DFT results

one-shot HSE06 on r²SCAN+rVV10 orbitals and geometries predicts that a free-standing (011) film of 8 cation layers cut from polar orthorhombic (Pca21) ZrO2 (polar axis c, with 1 × (O replaced by NH) on each face per 38 Å² cell) (remark: not checked against measurements; it may have no barrier to the lower form; sensitive to the arrangement of H; only metastable; the k-mesh can miss a band edge) has an ionization energy at the positive polar face of 5.80 eV, an ionization potential of the negatively polarized surface of 6.87 eV, an electron affinity of the positive polar surface of 1.57 eV, an electron affinity (negative polarization face) of 2.64 eV and a calculated energy gap (counting any surface states) of 4.23 eV.
one-shot HSE06 on r²SCAN+rVV10 orbitals and geometries gives a free-standing (110) film of 6 cation layers cut from rutile (P42/mnm) TiO2 (2×1 cell, bare, doped with 1 Al for Ti and 1 interstitial H per 38 Å² cell, dopants in the outermost cation layer) (remark: not checked against measurements; the k-mesh can miss a band edge) a depth of the valence band maximum below the vacuum level of the face near the dopants of 7.40 eV and a far-side ionization potential (IP) of 8.28 eV.
HSE06 on r²SCAN+rVV10 geometries gives a free-standing (100) film of 6 cation layers cut from antipolar orthorhombic (Pbca) Hf0.5Zr0.5O2 (indexed on a 10.0 × 5.2 × 5.1 Å cell, Hf and Zr in alternate planes, with 2 NH3 taken up on each face per 27 Å² cell) (remark: not checked against measurements; sensitive to the arrangement of H; the k-mesh can miss a band edge) an E_vac − E_VBM averaged over both surfaces of 5.28 eV.
one-shot HSE06 on r²SCAN+rVV10 orbitals and geometries predicts that a slab model of the monoclinic Hf0.5Zr0.5O2 (001) surface (P21/c, free-standing, 6 cation layers) (planes alternating Hf and Zr, 2×1 in-plane supercell, unpassivated, 1 Be substituting Hf plus 1 O vacancy per 53 Å² surface cell, dopants in the top cation layer at the lower-vacuum-level face of the undoped film) (remark: not checked against measurements; the k-mesh can miss a band edge) has an IP at the higher-vacuum-level face (pre-doping) of 8.49 eV, an IE at the face with the lower vacuum level in the undoped film of 7.79 eV, an electron affinity at the face with the higher pre-doping vacuum level of 3.26 eV, an EA, face with the lower undoped vacuum level of 2.55 eV and a calculated energy gap (counting any surface states) of 5.24 eV.
one-shot HSE06 on r²SCAN+rVV10 orbitals and geometries predicts that a free-standing (101) film of 6 cation layers cut from tetragonal (P42/nmc) Hf0.5Zr0.5O2 (indexed on a 3.6 × 3.6 × 5.2 Å cell, Hf and Zr in alternate planes, bare, doped with 2 In for Hf and 1 O vacancy per 45 Å² cell, dopants in the second cation layer) (remark: not checked against measurements; the doped film is only metastable; the k-mesh can miss a band edge) has a depth of the valence band maximum below the vacuum level of the face near the dopants of 6.91 eV, a far-side ionization potential (IP) of 7.89 eV, a χ (dopant-side surface) of 1.95 eV, a surface electron affinity on the side of the slab furthest from the dopant atoms of 2.93 eV and a calculated energy gap (counting any surface states) of 4.96 eV.
one-shot HSE06 on r²SCAN+rVV10 orbitals and geometries gives a free-standing (0001) film of 2 cation layers cut from wurtzite (P63mc) AlN (2×2 cell, with 3 × (OH⁻ added on the positive face and H⁺ added on the negative face) per 33 Å² cell) (remark: not checked against measurements; it may have no barrier to the lower form; sensitive to the arrangement of H; only metastable; the k-mesh can miss a band edge) an ionization energy at the positive polar face of 6.96 eV, an ionization potential of the negatively polarized surface of 4.83 eV, an electron affinity of the positive polar surface of 3.01 eV, an electron affinity (negative polarization face) of 0.88 eV and a calculated energy gap (counting any surface states) of 3.96 eV.
r²SCAN+rVV10 predicts that a freestanding (0001)-oriented film of wurtzite ZnO (P63mc, 10 cation layers thick) (2×2 lateral cell of 36 Å², positive face decorated with OH⁻ and negative face with H⁺, 2 per face per cell) (remark: not checked against measurements; sensitive to the arrangement of H; the k-mesh can miss a band edge) has an ionization energy at the positive polar face of 4.26 eV, an ionization potential of the negatively polarized surface of 4.32 eV, an electron affinity of the positive polar surface of 3.35 eV, an electron affinity (negative polarization face) of 3.42 eV and a calculated energy gap (counting any surface states) of 0.91 eV.
one-shot HSE06 on r²SCAN+rVV10 orbitals and geometries gives an unsupported (112) nanosheet comprising 8 cationic layers of t-HfO2 (P42/nmc) (reference cell for hkl: 3.6 × 3.6 × 5.2 Å, adsorbate loading per face: 1 NH3 per 36 Å²) (remark: this method missed its lab check; it may have no barrier to the lower form; sensitive to the arrangement of H; only metastable; the k-mesh can miss a band edge) an IP (bulk VBM, higher-vacuum-level side) of 8.18 eV and a bulk-referenced IP of the surface with the lower vacuum energy of 8.10 eV.
one-shot HSE06 on r²SCAN+rVV10 orbitals and geometries predicts that a freestanding (0001)-oriented film of wurtzite GaN (P63mc, 7 cation layers thick) (2×2 cell, 3 OH⁻ on the positive face and 3 H⁺ on the negative face, 1 Al substituting Ga per 35 Å² cell, dopants in the outermost cation layer of the negative face) (remark: not checked against measurements; sensitive to the arrangement of H; the k-mesh can miss a band edge) has an ionization energy at the positive polar face of 5.69 eV, an ionization potential of the negatively polarized surface of 4.63 eV, an electron affinity of the positive polar surface of 2.61 eV, an electron affinity (negative polarization face) of 1.55 eV and a calculated energy gap (counting any surface states) of 3.08 eV.
r²SCAN+rVV10 predicts that a slab model of the monoclinic Hf0.5Zr0.5O2 (-111) surface (P21/c, free-standing, 6 cation layers) (Hf and Zr in alternate planes, with 2 H2O taken up on each face, doped with 2 La for Hf and 1 O vacancy per 44 Å² cell, dopants in the second cation layer at the face with the higher vacuum level before doping) (remark: not checked against measurements; sensitive to the arrangement of H; the k-mesh can miss a band edge) has an IP at the higher-vacuum-level face (pre-doping) of 6.48 eV, an IE at the face with the lower vacuum level in the undoped film of 6.52 eV, an electron affinity at the face with the higher pre-doping vacuum level of 2.28 eV, an EA, face with the lower undoped vacuum level of 2.32 eV and a calculated energy gap (counting any surface states) of 4.20 eV.
r²SCAN+rVV10 predicts that a slab model of the monoclinic Hf0.5Zr0.5O2 (-111) surface (P21/c, free-standing, 6 cation layers) (Hf and Zr in alternate planes, bare, doped with 1 Y for Hf and 1 interstitial H per 44 Å² cell, dopants in the outermost cation layer) (remark: not checked against measurements; the k-mesh can miss a band edge) has a depth of the valence band maximum below the vacuum level of the face near the dopants of 5.89 eV, a far-side ionization potential (IP) of 6.83 eV, a χ (dopant-side surface) of 1.95 eV, a surface electron affinity on the side of the slab furthest from the dopant atoms of 2.89 eV and a calculated energy gap (counting any surface states) of 3.94 eV.
one-shot HSE06 on r²SCAN+rVV10 orbitals and geometries predicts that a free-standing (001) film of 6 cation layers cut from monoclinic (P21/c) Hf0.5Zr0.5O2 (Hf and Zr in alternate planes, 2×1 cell, bare, doped with 2 Dy for Hf and 1 O vacancy per 53 Å² cell, dopants in the middle layers) (remark: not checked against measurements; the k-mesh can miss a band edge; 4f levels left out) has an IP at the higher-vacuum-level face (pre-doping) of 7.97 eV, an IE at the face with the lower vacuum level in the undoped film of 8.13 eV, an electron affinity at the face with the higher pre-doping vacuum level of 3.49 eV, an EA, face with the lower undoped vacuum level of 3.65 eV and a calculated energy gap (counting any surface states) of 4.48 eV.